Simulation summary

DFT (r2SCAN) predicts that Ru-site Mg at the [1-10] symmetric tilt Σ3 (111) grain boundary in CsCl-type RuAl (one segregated atom for every 0.62 nm² of boundary) (remark: not checked against measurements; the fracture surfaces are metastable) has a free-surface minus interface segregation energy per solute atom (Rice-Wang, negative = embrittling), with the most stable site on either fracture surface of -2.41 eV, a ΔW_sep (solute at its lowest-energy fracture-surface site) of -0.63 J m⁻² and a fracture-surface segregation energy, lowest over the sites of both surfaces, relative to substitutional solute in bulk RuAl (negative = attractive) of -2.50 eV.
G0W0@ωB97X-D3(BJ)//ωB97X-D3(BJ) gives gaseous Co(CO)(NO)(SMe2) (name: carbonyl(dimethyl sulfide)(nitrosyl)cobalt) (remark: not checked against measurements; spin-contaminated) an ionisation energy of occupied level 7, counted from the highest, degenerate levels grouped of 8.4 eV, an ionisation energy of occupied level 8, counted from the highest, degenerate levels grouped of 8.8 eV, an ionisation energy of occupied level 9, counted from the highest, degenerate levels grouped of 9.6 eV, an ionisation energy of occupied level 10, counted from the highest, degenerate levels grouped of 10.4 eV, an ionisation energy of occupied level 11, counted from the highest, degenerate levels grouped of 10.6 eV and an ionisation energy of occupied level 12, counted from the highest, degenerate levels grouped of 12.8 eV.
PBE0-D3(BJ) on r2SCAN+rVV10 geometries predicts that the reaction Se-Se + HF → Se-F + H-Se of one molecule with one Se-Se bond in amorphous As2Se3 (at one 2.35 Å bond picked for a low transition state, for a low product and as typical, with the attacked Se bonded to 1 Se and 1 As, and the leaving Se to 1 Se and 1 As at an angle of 101° to the bond) (remark: a learned potential made the glass; the highest of 2 saddles; the attacked bond doesn't fully break) has a computed E_LUMO − E_HOMO at Γ for the TS cell of 2.41 eV.
hybrid DFT (HSE06) predicts that Ge on a lattice site complexed with a F interstitial defect in silicon (Si) (N↑ − N↓ equivalent to 1 μB at q = 0 and 0 μB at q = -1, higher-lying local minimum at q = 0) (remark: one charge is never the lowest (negative U); the pair isn't bound at some charges; such barriers missed their lab check, and real ones can be far lower) has a classical barrier to electron trapping by the defect in charge state 0, from configuration-coordinate curves of 1.35 eV.
DFT (r2SCAN) gives O trapped at a vacancy of P in MoP in P-6m2 (O next to 3 Mo) an O Bader charge of -1.11 e and a Bader atomic volume of oxygen of 10.3 Å^3.
r2SCAN on r2SCAN+rVV10 geometries predicts that a C atom (bonded to N and 2 C; one of 2 alike) of intact adsorbed benzotriazole on bare Ge(100), with buckled dimers (p(2×2)) (coverage 0.78 per nm²) (remark: less sure, as electrons probably drifted into a level that the hole pulls down) has a QTAIM charge of C in the presence of the core hole, including the hole's charge of -0.81 e and a gain in QTAIM electron population of the adsorbate due to the core hole (exaggerates the charge transfer) of 0.28.
RPBE//rev-vdW-DF2 predicts that the reaction cyclo[CH2CH2CHCHCH2CHCHCH]* → cyclo[CH2CHCHCH2CHCHCHCH]* + H* on Al/Cu-terminated θ-CuAl2(101) has a transition-state energy relative to the adsorbed reactant of 1.17 eV.
HSE06 on r2SCAN+rVV10 geometries gives orthorhombic antipolar Hf0.5Zr0.5O2 (space group No. 61, Pbca) containing strontium on 3.12% of its cation sites and charge-balancing oxygen vacancies on 1.56% of its O sites (coherent with the (111) plane of the polar phase at -3% biaxial strain, in its own most stable orientation, one SQS supercell (Zr16Hf15SrO63)) (remark: not checked against measurements) a ΔE relative to the polar Pca2_1 film of -25.2 meV per formula unit.
TASK on r2SCAN geometries predicts that bulk GaSb (F-43m) in which 3.12% of the antimony sites are occupied by silicon (impurity density 5.5×10²⁰ cm⁻³) (periodically repeated neutral impurity, at the pure host's r2SCAN+rVV10 lattice constants, SOC not included) (remark: not checked against measurements) has a carrier group velocity at the Fermi surface divided by that of the pristine host band, corrected for the array's zone folding of 0.99, a spectral weight of the unfolded band at the Fermi surface of 99 %, a relative Si weight in the band's Fermi-surface states of 1.4 % and a wavefunction weight of the undoped band on the replaced atom at kF of 2.4 %.
DFT (r2SCAN) gives Mn on the Si sublattice at the Σ5 (310)[001] symmetric tilt GB of NiSi2 with the fluorite structure (solute on the Si site 1.8 Å away from the interface plane, boundary area of 0.92 nm² per solute atom) (remark: not checked against measurements) a solute binding energy relative to a substitutional site in bulk NiSi2, negative if bound of 0.29 eV.
r2SCAN+rVV10 gives an SnS-type monolayer of SnSiTe2 (Si and Te above, Sn and Te below) (relaxed from a polar start) (remark: not checked against measurements; another form is lower than the polar one) a length of the armchair lattice vector of 4.687 Å, an in-plane lattice constant along zigzag of 4.237 Å, a thickness measured from the bottom atomic plane to the top atomic plane of 2.85 Å, an off-center displacement of the metal ions along the armchair axis of 0.413 Å, a 2D in-plane polarisation of 390 pC/m and an electrostatic potential difference (top vacuum minus bottom vacuum) of -0.537 V.
DFT (r2SCAN) predicts that HfO2 (Pca2₁) doped with Ce at 12.5% of the cation sublattice ((001) film, 0% biaxial strain, Hf28Ce4O64 SQS cell, homogeneous polarization switching via Pbcm with O crossing the cation planes) (remark: the same calculation in r2SCAN+rVV10 missed its lab check; real films switch at far lower fields) has a forward-switching intrinsic Ec, from the steepest gradient of the energy–polarization path of 17.0 MV/cm and a backward-switching intrinsic Ec, from the steepest gradient of the energy–polarization path of 17.0 MV/cm.
hybrid DFT (HSE06) predicts that Hf on Al's site next to Zn on Al's site in wurtzite AlN in P63mc (charge -1, spin 1/2, about Cs symmetry, nucleus: Al with 4 N at 1.87 to 1.91 Å, 3.26 Å from the atom with the most spin) (remark: the isotropic part lacks core polarization) has an a_iso(²⁷Al) of 36.3 MHz and a ²⁷Al dipolar hyperfine coupling b (A∥ = a_iso + 2b) of 1.84 MHz.
DFT (r2SCAN) predicts that the recoil ejection of O from the surface of hydroxylated m-HfO2 (001) with bridging OH at 7.6 per nm² (O bonded to 3 Hf atoms of the slab and 2.22 Å lower than the highest atom, initial velocity along the outward normal, 1.06 nm² supercell, T = 0 K) (remark: not checked against measurements) has a vertical dissociation energy for removing a neutral oxygen atom at fixed geometry of 9.90 eV.
DD-PBE0 on HSE06 geometries predicts that Y-site vanadium in bixbyite yttrium oxide (charge -1, spin 3/2, on the Y site with 6 O at a mean 2.28 Å, about S6 symmetry, nucleus: Y with 6 O at 2.23 to 2.33 Å, 3.45 Å from the atom with the most spin, mean of 6 alike) (remark: hardly checked against measurements for such a metal; the isotropic part lacks core polarization) has an A_iso(⁸⁹Y) of -0.73 MHz and a ⁸⁹Y dipolar hyperfine coupling constant T (A∥ = A_iso + 2T) of -0.09 MHz.
r2SCAN+rVV10 predicts that the reaction NiH* + F* + SiH4(g) → NiH2* + SiH3F(g) at a top Ni atom (originally bonded to 5 F) on NiF2(110) slab (periodic surface cell, 1.20 nm² in area) (remark: not checked against measurements) has a ΔE_rxn for the ligand-uptake step of 0.20 eV.